At the PBE level, CoNi4Si10 (I4/mmm, #139) (biaxial ε_∥ = -1%, (001) plane) shows a N(E) within ~0.4 eV of E_F of 0.250 states/eV per atom, an E_strain of 1.122 meV/atom and an average in-plane stress (σ_xx + σ_yy)/2 (tensile > 0) of -1.129 GPa.